First-principles data

Q: What does LC-ωPBE-D3(BJ)/SMD//B3LYP-D4 give for TaO(OH)₂–OTaO(OH)₂ + H₃O⁺(aq) (Ta–O acid hydrolysis, Ta₂O₅ cluster model) (explicit solvation by 2 extra waters, 1 molar etchant, hydrolytic mechanism) (remark: this method missed its lab check; the change with temperature is unreliable; rough, as its top isn't a saddle; the metal has fewer neighbors than in many solids, so may react far more easily than its film; the metal may hold too few waters; ωB97M-V's barriers on metals are below measured ones; forms with a further bridge, which can be much lower, were left out)?
A: The log10 of the per-bond transition state theory rate in s⁻¹ at 80 °C in 1 M etchant is 4.6 and the log10 of the per-bond transition state theory rate in s⁻¹ at 160 °C in 1 M etchant is 6.2.

Task: estimate the PBE0-D3(BJ)/SMD//B3LYP-D4 result for Si–Ge oxidation by HO₂⁻(aq) in SiGe modeled as the Si(OH)F₂-GeH₃ cluster (extra explicit H2O: 3, etchant: 1 mol/L, reaction type: multistep oxidation) (remark: this method missed its lab check; the change with temperature is unreliable; another of the molecules may react from a side branch more easily; rough, as its top isn't a saddle; ωB97M-V's barriers for Ge and SiGe are far above those from measured etch rates).
Answer: log10 of the per-bond transition state theory rate in s⁻¹ at 80 °C in 1 M etchant 5.7